Simulation summary

At the PBEsol on HSE06 geometries level, a Si dangling bond (backed by two N and one O) with added Br (charge 0; 0.2 Å into the amorphous SiO2 from the interface; nearest its centre are Br at 1.1 Å, Si at 1.1 Å and N at 2.2 Å) in a stack of SiO2 film on Si3N4 (remark: atoms' shifts narrowly missed their lab check; one small model of the interface) shows an initial-state O 1s binding-energy shift caused by the defect (one atom 3.1 Å from the defect's centre) of -0.05 eV, an initial-state Si 2p binding-energy shift caused by the defect (one atom 3.2 Å from the defect's centre) of 0.02 eV, an initial-state O 1s binding-energy shift caused by the defect (one atom 3.4 Å from the defect's centre) of -0.02 eV, an initial-state Si 2p binding-energy shift caused by the defect (one atom 3.6 Å from the defect's centre, the lower in value of 2 sorts there) of -0.07 eV, an initial-state Si 2p binding-energy shift caused by the defect (one atom 3.6 Å from the defect's centre, the higher in value of 2 sorts there) of 0.24 eV and an initial-state O 1s binding-energy shift caused by the defect (one atom 3.6 Å from the defect's centre) of -0.14 eV.

At the HSE06-D3(BJ)//r2SCAN+rVV10 with a ωB97M-V cluster correction level, the etch step (*Si)3Si(OH) + H2O(g) → (*Si)2Si(OH)2 + *SiH (H2O breaking the Si-Si back bond) on OH-Si(111) (every atop Si site bearing one OH) (supercell cross-section 1.15 nm²) (remark: not checked against measurements) shows an adsorption energy before reaction (negative if bound) of -0.75 eV and a reaction energy (from the separated reactants to the product) of -0.53 eV.

According to ωB97M-V/SMD//B3LYP-D4, the second intermediate in the aqueous cleavage of the Sc-O bond of Sc(OH)2(H2O)-OSi(OH)3 (a cluster model of a silicate of Sc) by H2O2 (keeping its O-O bond) (3 further explicit waters, etchant at 1 mol/L, a path on which the metal first binds the new group; at this point: with the bond whole and a new group other than water on the metal) has a Sc-O Wiberg bond order (bond to the leaving group) of 0.53, an intrinsic atomic orbital charge on the central Sc of 1.34 e and an intrinsic atomic orbital charge on the leaving O of -1.00 e.

At the PW6B95-D3(BJ)//ωB97X-D3(BJ) level, the product complex of the gas-phase protolysis Hf(N(CH3)2)4 + CH3CH(CH3)OH → Hf(CH3CH(CH3)O)(N(CH3)2)3 + HN(CH3)2 (total electron spin 0) (remark: not checked against measurements) shows an enthalpy at 298 K relative to the separated reactants of -139.9 kJ/mol.

According to DD-PBE0 on HSE06 geometries, F on O's site next to Sc on Zr's site in monoclinic ZrO2 in P21/c (charge +1, spin 1/2, on the O site with 3 Zr at a mean 2.09 Å, about C1 symmetry, nucleus: Sc with 6 O at 2.08 to 2.22 Å and 1 F at 2.19 Å, part of the defect, 2.16 Å from the atom with the most spin) has a net spin on the atom (in its Voronoi cell) of -0.006 electrons.

According to r2SCAN, the molecular N2 interstitial defect in amorphous InGaO (In/Ga = 1/1) (at a void-edge site hosting molecular N2 at q = 0, neither N coordinated to a metal, EF = EC, N2 gas reference) (remark: a learned potential made the glass; not checked against measurements; without dispersion; one site in one model; includes a lasting rearrangement of the glass) has a formation energy (charge 0) of 1.00 eV.

According to r2SCAN+rVV10, the reaction O-Si(SiCl3)Cl2* + H2O → O-SiCl2(OH)* + SiHCl3 (co-reactant's ligand exchange; following O-H* + Si2Cl6 → O-Si(SiCl3)Cl2* + HCl; the grafted Si is bonded to one O of the surface; SiCl3 = trichlorosilyl) on (101) face of α-cristobalite (SiO2) bearing 4.9 single silanols (≡Si–OH) per square nanometre (slab area 1.63 nm² per cell) has a highest occupied level of the slab (before the step, relative to vacuum) of -7.78 eV and a lowest unoccupied level of the slab (before the step, relative to vacuum) of -1.76 eV.

According to r2SCAN on HSE06 geometries, a C_N-Li_Al pair in w-AlN (charge -2, spin 1/2, about C3v symmetry, nucleus: Al with 4 N at 1.87 to 1.90 Å, 4.25 Å from the atom with the most spin, mean of 6 alike) has a quadrupole coupling eQVzz/h of ²⁷Al of 2.17 MHz and a net spin on the atom (in its Voronoi cell) of 0.002 electrons.

According to rev-vdW-DF2, the band of the C-C stretch of CH3 bonded to C (mixed with the wag of CH2 bonded to C and Si; one mode per cell) at the reacting site after the step N-H* + Si(nPr)(OMe)3 → N-Si(nPr)(OMe)2* + MeOH on β-Si3N4(0001) with surface densities of 6.0 nm⁻² for NH2 and 6.0 nm⁻² for NH (supercell cross-section 1.5 nm²) (remark: such values missed their lab check in r2SCAN+rVV10; the product may have lower forms) has a harmonic wavenumber of 1022 cm-1.

According to r2SCAN with semicore states, an O atom (bonded to 1 In and 2 Ga at 1.84 to 2.14 Å) in amorphous InGaZnO_x (In/Ga/Zn molar ratio 2/3/1) (pristine structure from quench run 8) (remark: such values missed their lab check; a learned potential made the glass) has a quadrupole coupling C_Q of ¹⁷O of 5.43 MHz.

According to RPBE ΔSCF on r2SCAN+rVV10 geometries, an N atom (bonded to 3 C, and to Ta of the surface) of intact adsorbed NMe3 on adsorbate-free cubic-phase TaN(100) with structural distortion (adsorbate coverage of 0.65 per nm²) (remark: its lab check passed, but had no case like this; the thin slab distorts; the surface is metastable, as it has a lower form; the slab is probably too thin, so it may be 0.4 eV off; the hole is probably overscreened in this small cell) has a core-level N 1s binding energy (from the Fermi level, calibrated to one measured line) of 401.47 eV and a core-level N 1s binding-energy shift (relative to the substrate's own line) of 3.02 eV.

At the r2SCAN on r2SCAN+rVV10 geometries level, 2H-stacked WS2 (P63/mmc) in which manganese substitutes for 4.17% of the tungsten atoms (impurity density 7.7×10²⁰ cm⁻³) (bulk layered crystal, periodic neutral dopants, undoped r2SCAN+rVV10 lattice, site symmetry mm2, no SOC) (remark: not checked against measurements; another form is close in energy, and other methods may prefer it) shows an energy of the conduction valley at 0.25 of the way from K to H relative to the band edge (undoped host) of 0.169 eV and a change on doping in the energy of the conduction valley at 0.25 of the way from K to H relative to the band edge of -0.045 eV.